We ran r²SCAN with spin-orbit coupling on PbHgSiSe4 (I-4) and found that its spin splitting at the valence edge in r2SCAN is 8 meV, its Rashba coefficient of the valence edge in r2SCAN is 0.28 eV Å, its share of the valence edge's spins on one axis in r2SCAN is 50 %, its spin splitting at the conduction edge in r2SCAN is 575 meV and its Rashba coefficient of the conduction edge in r2SCAN is 2.08 eV Å.

When lutetium arsenate (LuAsO4) (I41/a) is calculated with r²SCAN with spin-orbit coupling, the spin splitting at the valence edge in r2SCAN is 0.000 meV, the Rashba coefficient of the valence edge in r2SCAN is 0.00 eV Å, the spin splitting at the conduction edge in r2SCAN is 0.000 meV, the Rashba coefficient of the conduction edge in r2SCAN is 0.00 eV Å and the valley splitting of the valence edge in r2SCAN is 0.000 meV.

When BF6HgLi (P1) is calculated with r²SCAN with spin-orbit coupling, the spin splitting at the valence edge in r2SCAN is 8 meV, the Rashba coefficient of the valence edge in r2SCAN is 0.05 eV Å, the spin splitting at the conduction edge in r2SCAN is 0.000 meV, the Rashba coefficient of the conduction edge in r2SCAN is 0.01 eV Å and the valley splitting of the valence edge in r2SCAN is 0.000 meV.

When AsMoTe (P63/mmc) is calculated with r²SCAN with spin-orbit coupling, the spin splitting at the valence edge in r2SCAN is 0.000 meV, the Rashba coefficient of the valence edge in r2SCAN is 0.00 eV Å, the spin splitting at the conduction edge in r2SCAN is 0.000 meV, the Rashba coefficient of the conduction edge in r2SCAN is 0.00 eV Å and the valley splitting of the valence edge in r2SCAN is 0.000 meV.